Simulation summary

Q: What does SevenNet-l3i5 (machine-learned potential) give for WS2 [Pa-3, #205] (at 1 GPa) (remark: doubtful: it includes the strain energy of another functional's geometry)?
A: The enthalpy relative to the trigonal prismatic 2H phase is 684.6 meV/atom.

Task: estimate the PET-MAD-S 1.6 (machine-learned potential) result for 1T-MoTe2 [P-3m1] (at 1 GPa) (remark: doubtful: it includes the strain energy of another functional's geometry).
Answer: enthalpy relative to the trigonal prismatic 2H phase 181.9 meV/atom

Q: What does SCAN give for NbS2 [R3m, #160] (at 8 GPa) (remark: doubtful: it includes the strain energy of another functional's geometry)?
A: The enthalpy relative to the trigonal prismatic 2H phase is -6.34 meV/atom.